Crystal; Symmetry; Functional; Result
Cr2Pt9Ge; No. 123; r2SCAN; "number of electrons in occupied 4p states per Ge atom 2.6; normalized first moment of the occupied Ge 4p projected density of states about EF -5.45 eV"
BaIn2Sn3; C2/m; r2SCAN; "number of electrons in occupied 5s states per Sn atom 1.5; normalized first moment of the occupied Sn 5s projected density of states about EF -6.98 eV; number of electrons in occupied 5p states per Sn atom 2.6; normalized first moment of the occupied Sn 5p projected density of states about EF -2.87 eV"
C18H12FNO3; P-1; r²SCAN+rVV10; "number of electrons in occupied 2p states per N atom 3.3; DOS-weighted average of E − E_VBM over occupied N 2p states -4.75 eV; number of electrons in occupied 2p states per F atom 5.2; DOS-weighted average of E − E_VBM over occupied F 2p states -6.32 eV"
Rb2PtI4Cl2; No. 12; r²SCAN+rVV10; "number of electrons in occupied 3p states per Cl atom 5.5; DOS-weighted average of E − E_VBM over occupied Cl 3p states -2.69 eV"
C10H11Br3N4NiO; No. 2; r²SCAN+rVV10; "number of electrons in occupied 2p states per N atom 3.5; DOS-weighted average of E − E_VBM over occupied N 2p states -5.55 eV; number of electrons in occupied 1s states per H atom 0.6; DOS-weighted average of E − E_VBM over occupied H 1s states -6.91 eV; number of electrons in occupied 4p states per Br atom 5.4; DOS-weighted average of E − E_VBM over occupied Br 4p states -2.04 eV"
AgPdSnSe4; Imma; r2SCAN; "number of electrons in occupied 5p states per Sn atom 2.0; number of electrons in occupied 4p states per Se atom 4.5; normalized first moment of the occupied Se 4p projected density of states about EF -3.45 eV"
Y12Ni6Pb; No. 204; r2SCAN; "number of electrons in occupied 4d states per Y atom 2.1; normalized first moment of the occupied Y 4d projected density of states about EF -1.57 eV; number of electrons in occupied 3d states per Ni atom 8.9; normalized first moment of the occupied Ni 3d projected density of states about EF -2.04 eV; number of electrons in occupied 6s states per Pb atom 1.5; normalized first moment of the occupied Pb 6s projected density of states about EF -8.83 eV"
LiZnPS4; I-4; r2SCAN; "number of electrons in occupied 3d states per Zn atom 10; DOS-weighted average of E − E_VBM over occupied Zn 3d states -6.09 eV; number of electrons in occupied 3p states per P atom 2.8; number of electrons in occupied 3p states per S atom 4.8; DOS-weighted average of E − E_VBM over occupied S 3p states -2.27 eV"
Ag2HgGeTe2Se2; No. 5; r²SCAN+rVV10; "number of electrons in occupied 4p states per Ge atom 2.3; number of electrons in occupied 5s states per Te atom 1.8; DOS-weighted average of E − E_VBM over occupied Te 5s states -11.38 eV; number of electrons in occupied 5p states per Te atom 4.5; DOS-weighted average of E − E_VBM over occupied Te 5p states -2.72 eV; number of electrons in occupied 4p states per Se atom 4.7"
Li2VO2F2; No. 8; r²SCAN+U; "number of electrons in occupied 3d states per V atom 3.0; DOS-weighted average of E − E_VBM over occupied V 3d states -3.77 eV; number of electrons in occupied 2p states per O atom 4.9; DOS-weighted average of E − E_VBM over occupied O 2p states -3.94 eV; number of electrons in occupied 2p states per F atom 5.8; DOS-weighted average of E − E_VBM over occupied F 2p states -4.86 eV"
AgAs3O8; No. 12; r2SCAN; "number of electrons in occupied 2p states per O atom 4.8; DOS-weighted average of E − E_VBM over occupied O 2p states -4.11 eV"
Ba3SrS4; P4/mmm; r²SCAN+rVV10; "number of electrons in occupied 5p states per Ba atom 6.0; DOS-weighted average of E − E_VBM over occupied Ba 5p states -11.45 eV; number of electrons in occupied 3p states per S atom 5.5; DOS-weighted average of E − E_VBM over occupied S 3p states -0.84 eV"
Ba2PtAs2; No. 12; r²SCAN+rVV10; "number of electrons in occupied 4p states per As atom 4.3; normalized first moment of the occupied As 4p projected density of states about EF -2.28 eV"
Ni5GeP2; No. 71; r2SCAN; "number of electrons in occupied 3d states per Ni atom 8.8; normalized first moment of the occupied Ni 3d projected density of states about EF -2.39 eV; number of electrons in occupied 4s states per Ge atom 1.6; normalized first moment of the occupied Ge 4s projected density of states about EF -9.38 eV; number of electrons in occupied 4p states per Ge atom 3.0; normalized first moment of the occupied Ge 4p projected density of states about EF -4.26 eV"
Y3Co2Sn3; No. 63; r2SCAN; "number of electrons in occupied 4d states per Y atom 2.1; normalized first moment of the occupied Y 4d projected density of states about EF -2.05 eV; number of electrons in occupied 3d states per Co atom 7.8; normalized first moment of the occupied Co 3d projected density of states about EF -1.92 eV; number of electrons in occupied 5s states per Sn atom 1.4; normalized first moment of the occupied Sn 5s projected density of states about EF -7.72 eV"
BiMoO4; No. 63; r²SCAN+U; "number of electrons in occupied 2p states per O atom 4.9; normalized first moment of the occupied O 2p projected density of states about EF -4.65 eV"
RbAg2Hg2F7; No. 71; r2SCAN; "number of electrons in occupied 4p states per Rb atom 6.0; DOS-weighted average of E − E_VBM over occupied Rb 4p states -9.40 eV; number of electrons in occupied 4d states per Ag atom 9.9; DOS-weighted average of E − E_VBM over occupied Ag 4d states -1.31 eV; number of electrons in occupied 5d states per Hg atom 9.9; DOS-weighted average of E − E_VBM over occupied Hg 5d states -5.28 eV"
Cu2CdI4; No. 111; r²SCAN+rVV10; "number of electrons in occupied 3d states per Cu atom 9.9; DOS-weighted average of E − E_VBM over occupied Cu 3d states -1.26 eV; number of electrons in occupied 4d states per Cd atom 10; DOS-weighted average of E − E_VBM over occupied Cd 4d states -8.99 eV; number of electrons in occupied 5p states per I atom 5.5; DOS-weighted average of E − E_VBM over occupied I 5p states -3.16 eV"
Zr2Ti4Ga3C3; No. 15; r2SCAN; "number of electrons in occupied 4p states per Ga atom 2.4; normalized first moment of the occupied Ga 4p projected density of states about EF -2.87 eV; number of electrons in occupied 2p states per C atom 3.3; normalized first moment of the occupied C 2p projected density of states about EF -3.46 eV"
Sc3PdCu2; No. 164; r2SCAN; "number of electrons in occupied 3d states per Sc atom 1.9; normalized first moment of the occupied Sc 3d projected density of states about EF -2.05 eV; number of electrons in occupied 4d states per Pd atom 9.3; normalized first moment of the occupied Pd 4d projected density of states about EF -3.78 eV; number of electrons in occupied 3d states per Cu atom 9.7; normalized first moment of the occupied Cu 3d projected density of states about EF -3.30 eV"
HfV3B4; Pmm2; r2SCAN; "number of electrons in occupied 5d states per Hf atom 3.1; normalized first moment of the occupied Hf 5d projected density of states about EF -2.75 eV; number of electrons in occupied 3d states per V atom 3.9; normalized first moment of the occupied V 3d projected density of states about EF -2.07 eV; number of electrons in occupied 2p states per B atom 2.6; normalized first moment of the occupied B 2p projected density of states about EF -4.13 eV"
KGdTe2O8; No. 63; r2SCAN; "number of electrons in occupied 3p states per K atom 6.0; DOS-weighted average of E − E_VBM over occupied K 3p states -10.93 eV; number of electrons in occupied 5d states per Gd atom 1.1; DOS-weighted average of E − E_VBM over occupied Gd 5d states -3.06 eV; number of electrons in occupied 4f states per Gd atom 7.1; DOS-weighted average of E − E_VBM over occupied Gd 4f states -2.50 eV"
Ba2NiRh; No. 160; r²SCAN+rVV10; "number of electrons in occupied 5p states per Ba atom 6.0; normalized first moment of the occupied Ba 5p projected density of states about EF -13.76 eV; number of electrons in occupied 3d states per Ni atom 9.0; normalized first moment of the occupied Ni 3d projected density of states about EF -1.45 eV; number of electrons in occupied 4d states per Rh atom 8.8; normalized first moment of the occupied Rh 4d projected density of states about EF -2.05 eV"
LaTiAsO; No. 129; r2SCAN; "number of electrons in occupied 4s states per As atom 1.6; normalized first moment of the occupied As 4s projected density of states about EF -11.26 eV; number of electrons in occupied 4p states per As atom 3.9; normalized first moment of the occupied As 4p projected density of states about EF -3.18 eV; number of electrons in occupied 2p states per O atom 4.7; normalized first moment of the occupied O 2p projected density of states about EF -4.34 eV"
Au7Sn2Ge2; No. 12; r2SCAN; "number of electrons in occupied 5d states per Au atom 9.7; normalized first moment of the occupied Au 5d projected density of states about EF -4.72 eV; number of electrons in occupied 5s states per Sn atom 1.7; normalized first moment of the occupied Sn 5s projected density of states about EF -7.09 eV; number of electrons in occupied 5p states per Sn atom 2.5; normalized first moment of the occupied Sn 5p projected density of states about EF -3.62 eV"
benitoite-type BaTiSi3O9; -; r2SCAN; "number of electrons in occupied 2p states per O atom 5.1; DOS-weighted average of E − E_VBM over occupied O 2p states -2.69 eV"
Na4Ce2Br9; No. 165; r²SCAN+U; "number of electrons in occupied 5d states per Ce atom 1.5; number of electrons in occupied 4f states per Ce atom 1.4; DOS-weighted average of E − E_VBM over occupied Ce 4f states -0.92 eV; number of electrons in occupied 4p states per Br atom 5.5; DOS-weighted average of E − E_VBM over occupied Br 4p states -4.64 eV"
Pd5InSe2; I4/mmm; r²SCAN+rVV10; "number of electrons in occupied 4d states per Pd atom 9.2; normalized first moment of the occupied Pd 4d projected density of states about EF -2.99 eV; number of electrons in occupied 5s states per In atom 1.2; normalized first moment of the occupied In 5s projected density of states about EF -5.79 eV; number of electrons in occupied 5p states per In atom 1.9; normalized first moment of the occupied In 5p projected density of states about EF -3.89 eV"
Ba4InGa3; Pmm2; r2SCAN; "number of electrons in occupied 5p states per Ba atom 6.0; normalized first moment of the occupied Ba 5p projected density of states about EF -14.13 eV; number of electrons in occupied 5s states per In atom 1.4; normalized first moment of the occupied In 5s projected density of states about EF -5.15 eV; number of electrons in occupied 5p states per In atom 2.8; normalized first moment of the occupied In 5p projected density of states about EF -1.43 eV"
C36H24N6O8S4Zn2; No. 2; r²SCAN+rVV10; "number of electrons in occupied 2p states per C atom 2.6; DOS-weighted average of E − E_VBM over occupied C 2p states -5.16 eV; number of electrons in occupied 2p states per O atom 4.8; DOS-weighted average of E − E_VBM over occupied O 2p states -3.39 eV; number of electrons in occupied 3p states per S atom 3.8; DOS-weighted average of E − E_VBM over occupied S 3p states -2.82 eV"
C9H11ClN2O; No. 2; r²SCAN+rVV10; "number of electrons in occupied 2p states per N atom 3.6; DOS-weighted average of E − E_VBM over occupied N 2p states -6.84 eV; number of electrons in occupied 3p states per Cl atom 5.7; DOS-weighted average of E − E_VBM over occupied Cl 3p states -1.37 eV"
RbCN3O6; No. 14; r2SCAN; "number of electrons in occupied 4p states per Rb atom 6.0; DOS-weighted average of E − E_VBM over occupied Rb 4p states -8.47 eV; number of electrons in occupied 2p states per C atom 1.9; DOS-weighted average of E − E_VBM over occupied C 2p states -2.61 eV; number of electrons in occupied 2p states per N atom 1.8; DOS-weighted average of E − E_VBM over occupied N 2p states -7.52 eV"